DFT results

At the PBEsol level, C diffusion along the coincidence interface of Cu(111) with β-Si3N4(0001) (matched at 9:1 surface cells, rotated by 0°, Si3N4 strained by -0.3% and -0.3%) (remark: the same calculation in r2SCAN missed its lab check; an idealized interface) shows an energy barrier for interstitial carbon migration parallel to [-101] of 1.62 eV and an energy barrier for interstitial carbon migration parallel to [1-21] of 1.62 eV.
According to r2SCAN, C diffusion along the Σ17 (410)[001] symmetric tilt grain boundary in fcc Ag (remark: this method missed its lab check) has an energy barrier for interstitial carbon migration parallel to [001] of 0.35 eV and an energy barrier for interstitial carbon migration parallel to [1-40] of 0.96 eV.
At the r2SCAN level, C diffusion along the (20-21)[1-210] symmetric tilt grain boundary in hcp Ru (remark: this method missed its lab check) shows an energy barrier for interstitial carbon migration parallel to [1-210] of 0.89 eV and an energy barrier for interstitial carbon migration parallel to [10-1-4] of 2.56 eV.
According to RPBE, C diffusion along the coincidence interface of Rh(111) with N-terminated wurtzite AlN(000-1) (matched at 4:3 surface cells, rotated by 30°, AlN strained by -0.1% and -0.1%) (remark: the same calculation in r2SCAN missed its lab check; an idealized interface) has an energy barrier for interstitial carbon migration parallel to [-101] of 1.31 eV and an energy barrier for interstitial carbon migration parallel to [1-21] of 1.31 eV.
At the PBEsol level, C diffusion along the coincidence interface of Rh(111) with TiN(001) (matched at 16:11 surface cells, rotated by 4.3°, TiN strained by 2.4% and -0.8%) (remark: the same calculation in r2SCAN missed its lab check; an idealized interface) shows an energy barrier for interstitial carbon migration parallel to [-101] of 1.59 eV and an energy barrier for interstitial carbon migration parallel to [1-21] of 1.59 eV.